Simulation summary

With rev-vdW-DF2, we obtain for gaseous ZnC9H21NO in the saturated vapor over solid Zn2(C7H16NO)2(Et)2 (C7H16NO has SMILES CN(C)CCC(C)(C)[O-]) (2 formula units per primitive cell of the P21/c molecular crystal) (remark: this method missed its lab check on differences between like compounds; melting and decomposition are ignored; this method overstates metal-organics' vapor pressures, on average over tenfold; this functional's sublimation energies depend on the pseudopotentials) a mole fraction (at the temperature where the vapor pressure is 1 Torr) of 0.0024.
With rev-vdW-DF2, we obtain for gaseous Ta4Cl16F4 in the saturated vapor over solid Ta4Cl16F4 (1 formula unit per primitive cell of the I-4 molecular crystal) (remark: this method missed its lab check on differences between like compounds; melting and decomposition are ignored; this functional's sublimation energies depend on the pseudopotentials) a mole fraction (at the temperature where the vapor pressure is 1 Torr) of 1.4e-05.
With r2SCAN+rVV10//rev-vdW-DF2, we obtain for gaseous GaC7H17O2 in the saturated vapor over solid Ga2(mmp)2(Me)4 (molecular crystal, space group P21/c, 2 formula units per primitive cell, hypothetical packing copied from the In analogue) (remark: the same calculation in rev-vdW-DF2 missed its lab check on differences between like compounds; melting and decomposition are ignored) a mole fraction (at the temperature where the vapor pressure is 1 Torr) of 0.0036.
Calculations on gaseous InC4H12NO in the saturated vapor over solid In2(C2H6NO)2(Me)4 (C2H6NO has SMILES CN(C)[O-]) (molecular solid, P21/c, 2 f.u. per primitive cell, assumed isostructural with the gallium analogue) with rev-vdW-DF2 (remark: this method missed its lab check on differences between like compounds; melting and decomposition are ignored; this method overstates metal-organics' vapor pressures, on average over tenfold; the real compound may be bridged, and far less volatile; this functional's sublimation energies depend on the pseudopotentials) yield a mole fraction (at the temperature where the vapor pressure is 1 Torr) of 0.00063.
With r2SCAN-D4//rev-vdW-DF2, we obtain for gaseous Li8(OtBu)8 in the saturated vapor over solid Li8(OtBu)8 (molecular crystal, space group I-4, 1 formula unit per primitive cell) (remark: the same calculation in rev-vdW-DF2 missed its lab check on differences between like compounds; melting and decomposition are ignored; this method overstates metal-organics' vapor pressures, on average over tenfold; the crystal's structure is less sure, from a coarse mesh) a mole fraction (at the temperature where the vapor pressure is 1 Torr) of 1.
With r2SCAN+rVV10//rev-vdW-DF2, we obtain for gaseous Nb2Cl10 in the saturated vapor over solid Nb2Cl10 (2 formula units per primitive cell of the P21/c molecular crystal) (remark: the same calculation in rev-vdW-DF2 missed its lab check on differences between like compounds; melting and decomposition are ignored) a mole fraction (at the temperature where the vapor pressure is 1 Torr) of 7.2e-05.
Calculations on gaseous CrO2F2 in the saturated vapor over solid CrO2F2 (P21/c, layered, Z(primitive) = 4) with rev-vdW-DF2 (remark: this method missed its lab check on differences between like compounds; melting and decomposition are ignored; the volume may be wrong, to judge by measurements; the crystal's bond lengths may be wrong, to judge by measurements; this functional's sublimation energies depend on the pseudopotentials) yield a mole fraction (at the temperature where the vapor pressure is 1 Torr) of 1.
Calculations on gaseous Cu4(C3F5O2)4 in the saturated vapor over solid Cu4(C3F5O2)4 (C3F5O2 has SMILES O=C([O-])C(F)(F)C(F)(F)F) (molecular crystal in P-1 with Z = 2 in the primitive cell, ordered approximant of a disordered structure) with rev-vdW-DF2 (remark: this method missed its lab check on differences between like compounds; melting and decomposition are ignored; this method overstates metal-organics' vapor pressures, on average over tenfold; the crystal's bond lengths may be wrong, to judge by measurements; a very soft mode may overstate the entropy and pressure; this functional's sublimation energies depend on the pseudopotentials) yield a mole fraction (at the temperature where the vapor pressure is 1 Torr) of 1.
With rev-vdW-DF2, we obtain for gaseous TiC10H27N3Si in the saturated vapor over solid Ti2(C6H15NSi)2(NMe2)4 (C6H15NSi has SMILES CC[Si]([N-2])(CC)CC) (2 formula units per primitive cell of the P21/c molecular crystal) (remark: this method missed its lab check on differences between like compounds; melting and decomposition are ignored; this method overstates metal-organics' vapor pressures, on average over tenfold; this functional's sublimation energies depend on the pseudopotentials) a mole fraction (at the temperature where the vapor pressure is 1 Torr) of 1.4e-12.
Calculations on gaseous WC4F6O4 in the saturated vapor over solid W2(O2CCF3)4 (molecules joined by long bonds, space group P-1, 1 formula unit per primitive cell, hypothetical packing copied from the Mo analogue) with PBE0-D4//rev-vdW-DF2 (remark: the same calculation in rev-vdW-DF2 missed its lab check on differences between like compounds; melting and decomposition are ignored; this method overstates metal-organics' vapor pressures, on average over tenfold; a very soft mode may overstate the entropy and pressure) yield a mole fraction (at the temperature where the vapor pressure is 1 Torr) of 7.2e-35.
With PBE0-D4//rev-vdW-DF2, we obtain for gaseous GaC2H9N2 in the saturated vapor over solid Ga2(C2H7N2)2H4 (C2H7N2 has SMILES CN(C)[NH-]) (molecular crystal, space group Cc, 2 formula units per primitive cell) (remark: the same calculation in rev-vdW-DF2 missed its lab check on differences between like compounds; melting and decomposition are ignored; this method overstates metal-organics' vapor pressures, on average over tenfold) a mole fraction (at the temperature where the vapor pressure is 1 Torr) of 9.1e-07.
Calculations on gaseous Mn2(CO)10 in the saturated vapor over solid Mn2(CO)10 (2 formula units per primitive cell of the C2/c molecular crystal) with r2SCAN+rVV10//rev-vdW-DF2 (remark: the same calculation in rev-vdW-DF2 missed its lab check on differences between like compounds; melting and decomposition are ignored) yield a mole fraction (at the temperature where the vapor pressure is 1 Torr) of 1.
With r2SCAN-D4//rev-vdW-DF2, we obtain for gaseous CdI2 in the saturated vapor over solid CdI2 (layered structure, space group P-3m1, 1 formula unit per primitive cell) (remark: the same calculation in rev-vdW-DF2 missed its lab check on differences between like compounds; melting and decomposition are ignored) a mole fraction (at the temperature where the vapor pressure is 1 Torr) of 0.97.
Calculations on gaseous TaC13H31O5 in the saturated vapor over solid Ta2(OiPr)8(OMe)2 (molecular crystal, space group P-1, 1 formula unit per primitive cell) with PBE0-D4//rev-vdW-DF2 (remark: the same calculation in rev-vdW-DF2 missed its lab check on differences between like compounds; melting and decomposition are ignored; this method overstates metal-organics' vapor pressures, on average over tenfold; a very soft mode may overstate the entropy and pressure) yield a mole fraction (at the temperature where the vapor pressure is 1 Torr) of 0.68.
Calculations on gaseous Ga2(NHtBu)2Cl4 in the saturated vapor over solid Ga2(NHtBu)2Cl4 (2 formula units per primitive cell of the P21/c molecular crystal) with PBE0-D4//rev-vdW-DF2 (remark: the same calculation in rev-vdW-DF2 missed its lab check on differences between like compounds; melting and decomposition are ignored; this method overstates metal-organics' vapor pressures, on average over tenfold; a very soft mode may overstate the entropy and pressure) yield a mole fraction (at the temperature where the vapor pressure is 1 Torr) of 1.
With r2SCAN+rVV10//rev-vdW-DF2, we obtain for gaseous InC4H13N2 in the saturated vapor over solid In2(C2H7N2)2(Me)4 (C2H7N2 has SMILES CN(C)[NH-]) (molecular crystal, P-1, Z = 1 per primitive cell, hypothetical packing taken from the Ga analogue) (remark: the same calculation in rev-vdW-DF2 missed its lab check on differences between like compounds; melting and decomposition are ignored; the real compound may be bridged, and far less volatile) a mole fraction (at the temperature where the vapor pressure is 1 Torr) of 3.2e-08.